DFT results

[r²SCAN+rVV10] polar Pca2₁ phase of Hf0.5Zr0.5O2 with 12.5 cat.% Ce, Hf14Zr14Ce4O64 SQS (one configuration), (001) film, in-plane strain 0% biaxial, single domain, long axis labelled 1, polarization axis labelled 3 with its sense taken from the fluorite parent: piezoelectric tensor component e33 at fixed internal coordinates = 0.64 C/m2, internal-strain part of the piezoelectric stress constant e33 = -2.27 C/m2, clamped-ion C33 = 424 GPa
[PBE0-D3(BJ)//ωB97X-D3(BJ)] gaseous FeI, name: iron monoiodide (remark: a ground state's spin is unsure): ΔEel(sextet → quartet) = 0.10 eV
[PBEsol (partly with r²SCAN force constants) + T-matrix and Boltzmann transport] bromellite (BeO), Si dopant on a Be site, [defect] = 1×10²⁰ cm⁻³, q = +2, ignoring scattering from mobile carriers (remark: the same calculation in r2SCAN missed its lab check on dopants that give free carriers; the defect's scattering is probably a little low; the force constants are rough): 300 K lattice thermal conductivity k⊥c = 206 W/m·K, κL ∥ c at room temperature = 201 W/m·K
[rev-vdW-DF2//r²SCAN+rVV10] Si(111), with one H on each top Si atom, etch step (*Si)2SiBr2 + Br(g) → (*Si)SiBr3 + *Si• (Br• breaking the Si-Si back bond; once the site has reacted with 1 HBr), 1.15 nm² cell (remark: r2SCAN+rVV10 missed its lab check on barriers; its electronic state is in doubt; semilocal DFT tends to lower or remove radicals' barriers; the path was followed in a higher electronic state; the saddle covers only a later part of the step; without the halogen atom's spin-orbit coupling): ETS relative to the separated reactants = -0.94 eV
[HISS] interstitial fluorine in amorphous indium zinc oxide (In:Zn = 2:1), site of a threefold-coordinated fluoride anion at charge -1, F–Zn distances of 2.01, 2.08 and 2.29 Å, Fermi energy at the conduction band edge, with respect to ½F2 (remark: a learned potential made the glass; not checked against measurements; one site in one model): energy required to form the defect in charge state -1 = -3.37 eV
[PBE0-D3(BJ)//ωB97X-D3(BJ)] formation of the NF⁺/Cl⁻ ion pair in electron collisions with free NFCl molecules (remark: not checked against measurements): thermochemical threshold Eth(0 K) = 10.94 eV
[r²SCAN+rVV10] α-cristobalite SiO2(101) with 4.9 single silanols per nm², reaction In-O-H* + HfCl4 → In-O-HfCl3* + HCl (next cycle's ligand exchange; following O-H* + InMe3 → O-InMe2* + CH4 and then O-InMe2* + H2O → O-InMe(OH)* + CH4 and then O-InMe(OH)* + H2O → O-In(OH)2* + CH4; the grafted In is bonded to one O and one OH of the surface), 1.63 nm² cell: ZPE shift of the forward reaction barrier, from the adsorbed state = -0.12 eV, zero-point energy correction to the transition-state energy relative to the separated reactants = -0.08 eV, ΔZPE_ads before reaction = 0.04 eV, ΔZPE of reaction (separated reactants → separated products) = -0.11 eV
[r²SCAN+rVV10] GdScO3 crystallized in a perovskite lattice, film orientation: (001), biaxial strain: +1%, SG: P21/m (remark: not checked against measurements): mean Gd–X distance (X = bonded atom) = 2.361 Å, shortest nearest-neighbour bond length at Gd sites = 2.250 Å, effective coordination number of Gd = 5.9, maximum gadolinium offset with respect to its site in the ideal structure = 0.37 Å, mean Sc–X distance (X = bonded atom) = 2.102 Å, shortest nearest-neighbour bond length at Sc sites = 2.068 Å